Calculated properties

## Ag-Al compound AgAl6 (space group R-3m), (11-20) surface plane, 5.7-Å-thick slab
HSE06 results
work function: 4.20 eV

## Mn-In-Ga-Al compound Mn6InGa3Al2 (space group Cm)
r2SCAN results
net moment: 1.61 μB/atom

## Hf-Ir-Ni compound Hf5IrNi2 (space group Fmmm), neutral hafnium vacancy defect (15-fold site), 32-atom cell, chemical potentials of the pure elements
HSE06 results
remark: doubtful: it includes the strain energy of another functional's geometry
defect formation energy: 2.70 eV

## NaFeAlH6 (space group P312), neutral O interstitial, 72-atom cell
WC results
net spin moment of the cell: 2 μB

## Sr2Pb4I5Br7 (space group Pm)
r2SCAN+rVV10 results
bulk modulus: 15 GPa

## MgAgBi (space group P4/nmm), (001) surface, 6.9 Å film
PBEsol results
density of states within about 0.2 eV of the Fermi level: 0.335 states/eV per atom

## calcium indium oxide Ca9In3O2 (space group P-3m1), germanium substituting for indium (site 2 of 2), substitution level 1/6
PBEsol results
density of states within about 0.4 eV of the Fermi level: 0.634 states/eV per atom

## In6NPAs4 (space group Pm), neutral indium vacancy defect (site 1 of 6), 24 atoms/cell
PBEsol results
remark: doubtful: the moment doesn't fit the electron count, so bands are partly filled on this k-mesh
net spin moment of the cell: 0.775 μB
largest spin moment on one atom: 0.181 μB

## alpha-cristobalite silicon dioxide (space group P4_12_12), (101) surface plane, 12.3-Å-thick slab
r2SCAN+D4 results
electron affinity: 2.25 eV
expt.: SiO2 (amorphous): electron affinity = 0.9 eV (298 K)

## Sr-Rh-Ga compound SrRh2Ga2 (space group P4/nmm), (100) surface plane, 4.3-Å-thick slab
PBEsol results
work function: 3.20 eV

## SrCrNiP2 (space group I-4m2), neutral C interstitial, 25-atom cell, from the pure elements
MACE-MPA-0 (machine-learned potential) results
defect formation energy: 1.33 eV

## strontium nickel germanide SrNi2Ge (space group R-3m), (11-20) surface plane, 8.2-Å-thick slab
HSE06 results
remark: doubtful: it includes the strain energy of another functional's geometry
surface energy: 1.21 J/m2

## hafnium triselenide (space group P2_1/m), platinum substituting for selenium (site 1 of 3), substitution level 1/24
rVV10 results
substitution energy: 1.04 eV

## BaZnO2 (space group Pna21), (010) surface, 7.3 Å film
HSE06 results
calculated smallest direct gap: 3.557 eV

## BaAg5Zn2 (space group Immm), (100) surface, 10.4 Å film
N12 results
work function: 3.08 eV

## Y3Sc3SiSe3S2 (space group P1)
r2SCAN results
density: 4.694 g/cm³
mean distance to the nearest neighbour: 2.700 Å
lattice constant a: 6.775 Å
lattice constant b: 6.776 Å
lattice constant c: 6.892 Å
mean distance from Y to its 6 nearest neighbours: 2.822 Å